1. ReMoO6 (space group P4/mmm): PET-MAD-S 1.6 (machine-learned potential) lowest zone-center optical phonon frequency (negative if imaginary) -130.6 1/cm
2. SnSiO4 (space group Cmmm): GGA-PBE lowest zone-center optical phonon frequency (negative if imaginary) 142.6 1/cm
3. zinc-blende indium monoantimonide, -1.5% biaxial strain parallel to (001): PET-OMat-S (machine-learned potential) lowest zone-center optical phonon frequency (negative if imaginary) 162.1 1/cm
4. Nb2WMoSi8 (space group Cmm2): PET-OMAD-S (machine-learned potential) lowest zone-center optical phonon frequency (negative if imaginary) 120.9 1/cm
5. Ni4AlLiSe8 (space group No. 216): SevenNet-l3i5 (machine-learned potential) lowest zone-center optical phonon frequency (negative if imaginary) 55.90 1/cm
6. TaSbO5 (space group No. 6), -1.5% biaxial strain parallel to (001): GGA-PBEsol lowest zone-center optical phonon frequency (negative if imaginary) 77.56 1/cm, direction-averaged optical dielectric constant 4.536, long-wavelength index of refraction (isotropic average) 2.130
7. SnO2 (tin(IV) oxide) (space group No. 60), lattice fixed to that of TiO2: MACE-MPA-0 (machine-learned potential) lowest zone-center optical phonon frequency (negative if imaginary) 100.5 1/cm
8. L10 iron platinum (space group No. 123): SevenNet-0 (machine-learned potential) lowest zone-center optical phonon frequency (negative if imaginary) 98.22 1/cm
9. B4Sb3P (space group No. 215): GGA-PBEsol lowest zone-center optical phonon frequency (negative if imaginary) 130.0 1/cm
10. Si2N2O (space group Cmc21), at 16 GPa: GGA-PBEsol lowest zone-center optical phonon frequency (negative if imaginary) 211.7 1/cm
11. GaSc2BiN4 (space group No. 12): PET-OMAD-S (machine-learned potential) lowest zone-center optical phonon frequency (negative if imaginary) -138.6 1/cm
12. NbTaC (space group No. 164): PET-OMat-S (machine-learned potential) lowest zone-center optical phonon frequency (negative if imaginary) 56.34 1/cm
13. orthorhombic perovskite potassium metaniobate: GGA-PBEsol lowest zone-center optical phonon frequency (negative if imaginary) -51.77 1/cm, direction-averaged optical dielectric constant 5.584, long-wavelength index of refraction (isotropic average) 2.363; vs observed: electronic permittivity 4.69, refractive index 2.2 (single crystal, at 633 nm)
14. wurtzite aluminium nitride (space group No. 186), uniaxial strain ∥ [0001]: -0.5%: GGA-PBEsol lowest zone-center optical phonon frequency (negative if imaginary) 236.9 1/cm, direction-averaged optical dielectric constant 4.557; vs observed: unstrained AlN (P63mc): electronic permittivity 4.6
15. Al4P3As (space group No. 160): GGA-PBEsol lowest zone-center optical phonon frequency (negative if imaginary) 67.26 1/cm
16. Ni4Pt (space group No. 166): PET-OMat-S (machine-learned potential) lowest zone-center optical phonon frequency (negative if imaginary) 65.10 1/cm